| Compound | Space group | System | Functional | Remark | Ea for diffusion at constant cv [eV] |
|---|---|---|---|---|---|
| Mo3Si | Pm-3n | Pd migration by the vacancy mechanism, on Mo's site, paired with a vacancy of Mo | optB86b-vdW on r²SCAN geometries | the same calculation in r2SCAN missed its lab check; an upper bound | 1.80 |
| Pd2Si (dipalladium silicide) | P-62m, no. 189 | vacancy-mediated Mo diffusion, Pd-site substitutional–vacancy pair, vacancy also on the Pd site | RPBE on r²SCAN geometries | the same calculation in r2SCAN missed its lab check | 1.18 |
| NiSi2 (nickel disilicide) | Fm-3m, no. 225 | vacancy-mediated Ca diffusion, Si-site substitutional–vacancy pair, vacancy also on the Si site | DFT-r2SCAN | this method missed its lab check | 0.77 |
| IrAl | Pm-3m, no. 221 | vacancy-mediated Mn diffusion, Al-site substitutional–vacancy pair, vacancy also on the Al site | RPBE on r²SCAN geometries | the same calculation in r2SCAN missed its lab check | 2.81 |